Computed values

At the r2SCAN level, KBeCrS3 (#63) shows an electron density of states mass of 3.9 m_e, an effective density of conduction states at 300 K of 1.9e+20 per cm³, a distance to the next conduction band of its spin of 0.54 eV, a hole mass of 1.3 m_e, a hole density of states mass of 3.6 m_e and an effective density of valence states at 300 K of 1.7e+20 per cm³.

At the r²SCAN+U shifted to the HSE06 gap level, YFe2O4 (#2) shows a refractive index at long wavelengths of 2.13, an electronic permittivity of 4.53, a refractive index at 589 nm of 2.14, a birefringence at long wavelengths of 0.100, a birefringence at 589 nm of 0.919 and an onset of direct absorption at 1 per μm of 1.85 eV.

According to r2SCAN, Ac2WN4 (#12) has an electrons per atom (filled shells, N 2p) of 3.9 and a band centre from the valence band top (filled shells, N 2p) of -2.03 eV.

According to r2SCAN, La4Mg3Ag (#123) has a shear modulus of 19.5 GPa, a Young's modulus of 50.0 GPa, a Poisson ratio of 0.28, a density of 5.02 g/cm³, a hydrostatic bulk modulus of 37.8 GPa and a universal anisotropy index of 2.0.

According to r²SCAN+rVV10, K4SnTe2Se2 (#62) has an elastic constant (C11) of 16.4 GPa, an elastic constant (C12) of 11.1 GPa, an elastic constant (C13) of 11.1 GPa, an elastic constant (C22) of 31.1 GPa, an elastic constant (C23) of 14.8 GPa and an elastic constant (C33) of 23.1 GPa.

According to r2SCAN, Sc6RhO12 (#148) has a gap slope with pressure of 4.0 meV/GPa, a calculated gap slope with log volume of -0.69 eV, a log moment slope with log volume of 0.22 and a hydrostatic bulk modulus of 174 GPa.

According to r2SCAN, Y2MgNi4Ga3 (#115) has a bulk modulus of 106 GPa.

At the r2SCAN level, Ca3Ni4Ga4 (#217) shows a bulk modulus of 87 GPa.

According to r2SCAN, Ni2PtGa (P4/mmm) has a states at the Fermi level of 0.46 per eV per atom.

According to r²SCAN + SOC, BaBeF4 (#62) has a r2SCAN gap with the coupling of 8.70 eV.

At the r2SCAN level, CaMnIrP2 (#119) shows a log moment slope with log volume of 0.69 and a hydrostatic bulk modulus of 110 GPa.

According to HSE06, KPuTeCl2 (Cmcm) has a calculated band gap of 1.11 eV.

According to r2SCAN, LiMg2ReH6 (R-3m) has an electron density of states mass of 11 m_e, an effective density of conduction states at 300 K of 8.7e+20 per cm³, a distance to the next conduction band of 0.06 eV, a hole mass of 2.9 m_e, a hole density of states mass of 8.5 m_e and an effective density of valence states at 300 K of 6.2e+20 per cm³.

According to r²SCAN+U, Rb3Pu2Br8 (#12) has a band centre from the Fermi level (filled shells, Br 4p) of -4.12 eV.

According to HSE06, BaPb2Cl6 (#162) has a calculated band gap of 4.56 eV.

According to r2SCAN, Ca2Rh3IrGa4 (P-4m2) has an interband ε2 (0.5 eV) of 80, an interband ε2 (0.75 eV) of 50, an interband ε2 (1 eV) of 41, an interband ε2 (1.25 eV) of 29, an interband ε2 (1.5 eV) of 27 and an interband ε2 (2 eV) of 19.

According to r2SCAN, Hf5Fe4Ni (P4/mmm) has a nearest neighbours (Hf–Fe) of 2.69 Å and a nearest neighbours (Hf–Ni) of 2.74 Å.

At the r2SCAN level, Ca2PdGe (#38) shows a nearest neighbours (Pd–Ge) of 2.48 Å, a nearest neighbours (Ca–Ge) of 2.98 Å and a nearest neighbours (Ca–Pd) of 2.99 Å.

At the r2SCAN level, ScNi2Al2 (#129) shows a mean Bader basin volume (Sc) of 11.6 Å³, a mean Bader basin volume (Ni) of 23.0 Å³ and a mean Bader basin volume (Al) of 8.7 Å³.

According to r²SCAN+rVV10, HgC4N2H4Br2 (#12) has a hole mass (at 2° from c) of 0.50 m_e, a hole mass (along b) of 5.6 m_e and a hole mass (at 2° from the normal to the bc plane) of 12 m_e.

At the r2SCAN level, IrPd3Ga4 (#146) shows a nearest neighbours (Ir–Ga) of 2.49 Å and a nearest neighbours (Pd–Ga) of 2.55 Å.

At the r2SCAN level, LiGdPtSn (F-43m) shows a net moment of 0.00 μB/atom.

According to r²SCAN+U shifted to the HSE06 gap, Co2FeF8 (#42) has a refractive index at long wavelengths of 1.72, an electronic permittivity of 2.97, a refractive index at 589 nm of 1.81, a birefringence at long wavelengths of 0.076, a birefringence at 589 nm of 0.122 and an onset of direct absorption at 1 per μm of 2.06 eV.

At the r2SCAN level, Pd4Pt5Ga4 (#87) shows a mean Bader basin volume (Pd) of 15.8 Å³, a mean Bader basin volume (Pt) of 17.6 Å³ and a mean Bader basin volume (Ga) of 10.4 Å³.

According to r²SCAN+rVV10, C13H13NOS (#7) has a volume of 9.3 Å³/atom.

According to r²SCAN+rVV10, AgAuSe (#9) has a mean Bader basin volume (Ag) of 22.1 Å³, a mean Bader basin volume (Au) of 26.2 Å³ and a mean Bader basin volume (Se) of 25.9 Å³.

At the r2SCAN level, Sc2TiP3 (#12) shows an absorption of a small sphere in water (400 to 700 nm) of 13 μm²/μm³ and an absorption of a small sphere in water (700 to 1350 nm) of 8.4 μm²/μm³.

According to r2SCAN, AgPO2F2 (#15) has a density of 3.68 g/cm³.

At the r²SCAN+rVV10 level, C25H32F6NO2PRu (#1) shows an electron mass (at 3° from b) of 1.5 m_e and an electron mass (at 5° from the normal to the bc plane) of 5.6 m_e.

According to r²SCAN shifted to the HSE06 gap, YCuOS (#129) has a refractive index at 589 nm (across c) of 2.65 and a refractive index at 589 nm (along c) of 2.51.

At the r2SCAN level, Ca2Al2SiO7 (#4) shows a mean Bader basin volume (Ca) of 12.3 Å³, a mean Bader basin volume (Al) of 3.5 Å³, a mean Bader basin volume (Si) of 2.8 Å³ and a mean Bader basin volume (O) of 16.4 Å³.

At the r2SCAN level, V2Co2Pd (#127) shows a volume of 12.3 Å³/atom.